Simulation summary

Crystal	Symmetry	Method	Result
TaNi2Te2	Pnma	r²SCAN+rVV10	n(Ni 3d) per atom summed over filled states 8.8; occupied Ni 3d band center relative to the Fermi level -2.39 eV; n(Ta 5d) per atom summed over filled states 4.0; occupied Ta 5d band center relative to the Fermi level -3.06 eV; n(Te 5s) per atom summed over filled states 1.8; occupied Te 5s band center relative to the Fermi level -11.83 eV
FeCoNi2	I4/mmm	DFT (r2SCAN)	hyperbolic spectral bandwidth Δ(ħω) 0.00 eV; average interband ε₂ between 800 and 2500 nm 23
CaPt2Zn	R-3m	DFT (r2SCAN)	DOS(EF) (with SOC) 0.34 per eV per atom; atomisation energy per atom including spin-orbit effects 4.35 eV/atom
CaNi2Zn4	I4/mmm	DFT (r2SCAN)	unscreened Drude plasma frequency ħω_p 4.57 eV; lowest of the three principal unscreened plasma energies 3.67 eV; lowest bulk plasmon energy 12.65 eV; plasmonic figure of merit −ε′/ε″ at 633 nm 0.18; solar absorptance of an opaque sample 39 %; visible light transmittance of a 10 nm film 35 %
Ni2AgIn2	P4/mbm	DFT (r2SCAN)	principal EFG component Vzz at the In site 10.4 ×10²¹ V/m²; η of the EFG at In 0.80; In quadrupolar coupling magnitude 194 MHz; highest In NQR frequency 30.6 MHz
Tl2ReF7	C2/c	DFT (r2SCAN)	opposite-spin valence band edge below the VBM 1.98 eV; CBM offset between the two spin channels 0.58 eV
BaNi2Bi2	C2/m	DFT (r2SCAN)	interband ε2 at 0.5 eV 29; interband ε2 at 0.75 eV 29; interband ε2 at 1 eV 26; interband ε2 at 1.25 eV 20; interband ε2 at 1.5 eV 15; interband ε2 at 2 eV 9.3
Ti2NiSb	P2_1/m	DFT (r2SCAN)	density of states at the Fermi energy 0.84 per eV per atom
ScMgPdGa	F-43m	DFT (r2SCAN)	n(Ga 4p) per atom summed over filled states 2.9; occupied Ga 4p band center relative to the Fermi level -2.51 eV
PrSi	Pnma	DFT (r2SCAN)	real permittivity ε′ at 633 nm 8.0; imaginary relative permittivity (2nk) at 633 nm 15
KEuAsO4	P2_1/m	DFT (r2SCAN)	formation energy from the elements -2.19 eV/atom
Na5GaGe2	P2_1/m	DFT (r2SCAN)	m*_DOS (electrons) 0.16 m_0; effective density of states in the conduction band at 300 K 1.6e+18 per cm³; energy offset of the second conduction band from the first 0.44 eV; valence-band hole effective mass 1.0 m_0; DOS effective mass m*_DOS (holes) 2.0 m_0; effective DOS Nv (T = 300 K) 7.2e+19 per cm³